We ran RPBE//r²SCAN+rVV10 on the reaction WF6 → WF5* + F* (dissociative adsorption) on bare (10-10)-oriented wurtzite ZnO substrate (A = 1.34 nm² per surface cell) (remark: not checked against measurements) and found that its energy of adsorption before reaction, with negative values for bound states is -0.45 eV and its energy of reaction, from isolated reactants to product is -0.72 eV.
We ran r²SCAN+rVV10 on wurtzite-type AlN with magnesium substituted on 12.5% and germanium on 12.5% of the cation sites (0 GPa, Al36Mg6Ge6N48 quasirandom supercell, single configuration) and found that its mean in-plane Born effective charge of Al (plane normal to c) is 2.55 e, its mean c-axis Born effective charge of Al is 2.69 e, its mean in-plane Born effective charge of Ge (plane normal to c) is 3.04 e, its mean c-axis Born effective charge of Ge is 3.16 e, its mean in-plane Born effective charge of Mg (plane normal to c) is 1.81 e and its mean c-axis Born effective charge of Mg is 1.98 e.
We ran r²SCAN with semicore states on a Ga atom (bonded to 4 O at 1.81 to 1.90 Å) in amorphous In-Ga-Zn-O (In:Ga:Zn = 4:1:1) (pristine structure from quench run 3) (remark: such values missed their lab check; a learned potential made the glass) and found that its NQCC C_Q for Ga-71 is -17.1 MHz.
We ran r²SCAN on r²SCAN+rVV10 geometries on an unsupported 3-cation-layer ZrO2 (201) slab cleaved from the antipolar Pbca phase (pristine surface, indexed using lattice parameters 10.1, 5.3 and 5.1 Å) (remark: not checked against measurements) and found that its polymorph energy of the bulk from which the slab was cut, measured from the monoclinic (P21/c) bulk is 39.8 meV per cation.
We ran PBEsol on HSE06 geometries on an O vacancy (charge 0; 1.3 Å into the amorphous Si4O5N2 from the interface; nearest its centre are Si at 1.4 Å, Si at 1.5 Å and N at 2.5 Å) in a stack of Si4O5N2/Si(001) stack (remark: atoms' shifts narrowly missed their lab check; one small model of the interface) and found that its defect-induced O 1s BE shift in the initial-state approximation (one atom, 3.5 Å from the defect center) is 0.00 eV and its average initial-state Si 2p BE shift due to the defect for 2 atoms 3.5 Å from its center is 0.01 eV.
We ran HSE06 on Mg on Hf's site in monoclinic HfO2 in P21/c (net spin 1 μB at charge -1 and 0 μB at charge -2) (remark: one charge is never the lowest (negative U); such barriers missed their lab check, and real ones can be far lower) and found that its classical activation energy for electron capture at charge -1, from the CC diagram is 2.12 eV.
We ran PBEsol + Landauer transport on O on an interstitial site of the asymmetric 53° grain boundary (12,-10,-2,3)/(-4,-6,10,13) of hcp Ru (stability rank 100 (of 161 sites, from the most stable down) by ML interatomic potential, 0.77 solute atoms per nm² of area) (remark: the same calculation in r2SCAN missed its lab check on pure metals' clean boundaries) and found that its solute-induced increase in specific grain boundary resistance is 0.068 fΩ m², its AR is 0.855 fΩ m², its mean electron reflection probability for incidence from the (12 -10 -2 3) grain is 54.0 %, its mean electron reflection probability for incidence from the (-4 -6 10 13) grain is 60.9 % and its specific Landauer conductance (per unit area) is 0.6716 ×10¹⁵ S/m².
We ran HSE06 on a Ti interstitial (Ti(i)) in Si (charge +1, spin 3/2, about Td symmetry, nucleus: Ti with 10 Si at 2.47 to 2.77 Å, part of the defect and with the most spin) and found that its Voronoi spin population of the atom is 1.627 electrons, its net s-electron spin within the atom's projector augmented-wave sphere is 0.014 electrons, its p contribution to the site's PAW-sphere spin magnetisation is 0.018 electrons and its integrated d spin density inside the atomic PAW sphere is 1.369 electrons.